Calculated properties

IrO2 (P42/mnm), S migration by the interstitial mechanism, at rest S takes a site of O and pushes that atom out, in the fastest direction, along [001], under 1 bar each of H2S and H2, as if the solution stayed dilute and no compound formed / PBEsol + harmonic transition-state theory on rescaled r2SCAN geometries and vibrations (remark: not checked against measurements) / log10 permeability in atoms/(m·s) at 100 °C: -53.6 / log10 permeability in atoms/(m·s) at 400 °C: -21.0 / log10 permeability in atoms/(m·s) at 800 °C: -5.7
aqueous cleavage of the Si-Si bond of SiH(OSiH3)2-SiH3 (a cluster model of silicon's native oxide) by water (helped by H3PO4), 3 additional explicit water molecules, 1 M etchant, associative mechanism / ωB97M-V/SMD//B3LYP-D4 (remark: this method missed its lab check) / electronic energy ΔE of the prereaction complex referenced to the free reactants: -32.8 kJ/mol / ΔE_el(separated reactants → TS1, Si–O formation + H transfer): 20.7 kJ/mol / ΔE_elec of the intermediate (adduct) vs. separated reactants: 8.2 kJ/mol / TS2 electronic energy relative to separated reactants (Si-Si bond breaking, 2 H transfers): 43.5 kJ/mol / electronic energy of the product complex relative to the isolated reactants: -152.6 kJ/mol
2H-AlN, Si–Ti complex (Si_Al–Ti_Al), Q = 0, S = 1, ~C1 / PBEsol on HSE06 geometries / summed spin population Σρ(Al): 0.26 electrons / summed spin population Σρ(N): 0.29 electrons / summed spin population Σρ(Si): 0.02 electrons / summed spin population Σρ(Ti): 1.43 electrons
fluorine at the coincidence-site-lattice interface between ruthenium (0001) and titanium (0001), one impurity atom per 1.01 nm², near-coincidence match of 16:13 surface cells, in-plane rotation 13.9°, misfit accommodated by straining the titanium 2.2% and 2.2% / r²SCAN (remark: not checked against measurements; an idealized interface, with no sites tried inside the Ti; a lower structure may exist; a lower, rearranged form isn't counted; the conductor would break within itself first) / surface segregation energy of the solute at the Ti fracture surface relative to a substitutional site in bulk Ru (negative = favorable): -7.55 eV
SiH3CH3(ads) → SiH2CH3(ads) + H(ads) on Si-terminated TaSi2(10-12), CH3O-precovered at 7.9 nm⁻², lateral cell area: 1.53 nm² / RPBE//rev-vdW-DF2 (remark: the surface itself rearranges; the layer rearranges into a lower form than its reference; an adsorbed state may be short-lived; it may split as it lands; the layer has a lower arrangement that the search missed; counts from the reactant's rearranged layer; the top may be too high, as its layer is in a higher form than the reactant's; the search may have missed a lower arrangement of the layer; may include a further rebuilding of the surface; the barrier may be far too high, as the top wasn't joined to the reactant; no saddle, as the path falls straight to the products; the reactant is unbound in this method, so this means little) / ΔE_max of the proposed path vs. adsorbed reactant: 1.53 eV
Ni substituting for Al at the Σ3 (112)[1-10] symmetric tilt grain boundary in RhAl with the CsCl structure, one impurity atom per 0.87 nm² / GGA-PBEsol (remark: not checked against measurements) / effect of solute on work of separation, per solute atom, Rice-Wang (positive = cohesion-enhancing, negative = embrittling), without solute rearrangement to other surface sites: 0.73 eV
N on O's site near the interface of amorphous Al2O3 on amorphous InGaZnO4, 6.5 Å into the amorphous InGaZnO4 from interface 1 / HISS (remark: one site in one model; a metastable level in HSE06; includes a wider rearrangement of the stack; the same calculation in HSE06 missed its lab check) / (+4/+3) charge transition level above the VBM of amorphous InGaZnO4: 1.13 eV
HfZrO4 (Pc), F on O's site next to F on O's site, polar orthorhombic phase, Hf and Zr in alternate (001) planes, charge +1, spin 1/2, on the O site with 1 Hf and 2 Zr at a mean 2.11 Å and the O site with 2 Hf and 1 Zr at a mean 2.11 Å, about C1 symmetry, nucleus: F with 2 Hf at 2.14 to 2.28 Å and 1 Zr at 2.33 Å, part of the defect, 2.33 Å from the atom with the most spin / HSE06 (remark: this charge is never the stable one; in a test radical the isotropic part was over 25% off the all-electron value) / a_iso(¹⁹F): 16.9 MHz / axial component b of the fluorine-19 hyperfine interaction (A∥ = a_iso + 2b): 4.10 MHz
HfO2/SiO2 on Si0.75Ge0.25(001) pseudomorphically strained to Si, Si atom (bonded to 1 H at 1.48 Å, 2 Si at 2.35 Å and 1 Ge at 2.39 Å; bonded to the added H; 1.6 Å into the Si0.75Ge0.25 from the Si0.75Ge0.25/SiO2 interface at the channel's upper face) at a Si vacancy with added 2 H (charge -1; spin moment 1 μB; 2.5 Å into the Si0.75Ge0.25 from the Si0.75Ge0.25/SiO2 interface at the channel's upper face) in a stack / r2SCAN ΔSCF on HSE06 geometries (remark: atoms' shifts narrowly missed their lab check; one small model of the interface; the alloy is an ordered stand-in; the mean of any spin-split line; the frozen core made Si's shifts 12% too large in test molecules) / Si 2p core-level shift (CLS) from the mean binding energy inside the Si0.75Ge0.25 in the absence of the defect: -0.43 eV
α-Al2O3, oxygen divacancy (Vac_O–Vac_O), M_tot = 1 μ_B at q = -1, M_tot = 0 μ_B at q = -2 / HSE06 (remark: such energies were too low in their lab check) / vertical optical transition energy for electron ionization at q = -2: 1.78 eV / vertical emission energy for radiative hole capture at charge state -2: 6.33 eV
amorphous gallium-zinc oxide (2:1 Ga:Zn), O atom (neighbours Ga at 1.85 Å (which has 4 O), Zn at 1.91 Å (5 O), Zn at 1.96 Å (4 O); 2.95 Å from the defect) at interstitial H (charge -1; as H on metal; nearest metals Ga at 1.7 Å, Zn at 1.8 Å, Ga at 2.2 Å, Zn at 3.0 Å and Ga at 3.1 Å) / LAK on r2SCAN geometries (remark: such values missed their lab check; a learned potential made the glass; usually not the lowest form at this charge) / ¹⁷O QCC (C_Q): 4.14 MHz / quadrupolar asymmetry: 0.70
reaction Ti(N(CH3)2)2* → Ti(CH3NCH2)(N(CH3)2)* + H* on Si/Ti-terminated Ti5Si3(0001) / harmonic transition-state theory on rev-vdW-DF2 (remark: this method missed its lab check on barriers; the program warned about an electronic state) / log₁₀ of the forward rate constant k_f (s⁻¹) at 200 °C: 13.0 / log₁₀ of the forward rate constant k_f (s⁻¹) at 300 °C: 13.1 / log₁₀ of the forward rate constant k_f (s⁻¹) at 400 °C: 13.1 / log10(k_rev/s⁻¹) at 300 °C, per site at unit coverages: -2.3